First-principles data

According to r²SCAN, LaNiNb2O7F (P4/mmm) has a harmonic mean of the directional hole effective masses of 1.258 m_e and a highest spin magnetic moment among all atomic sites of 1.760 Bohr magnetons.

According to rVV10, C2N2O2Se (Pnma) (pressurized to 1 GPa) (remark: doubtful) has a harmonic mean of the directional hole effective masses of 3.605 m_e.